Computed values

Within r2SCAN+rVV10, XeF2/Si(111):CH3, with each top-layer Si bonded to a single CH3 (not dissociated, surface concentration 0.87E14 cm-2) (remark: the gap nearly closes, so it's sensitive to the cell and method; at best metastable, as a reacted form is lower in r2SCAN+rVV10) is found to have a deformation energy of the surface of 0.00 eV, an E(adsorbate in adsorbed geometry) − E(relaxed free adsorbate) of 0.00 eV, an adsorbate-surface interaction energy relative to the deformed fragments of -0.23 eV, a non-local van der Waals contribution to the adsorption energy of -0.15 eV, a change in zero-point vibrational energy on adsorption of 0.01 eV and a harmonic wavenumber of the highest-frequency adsorbate mode of 538 cm-1.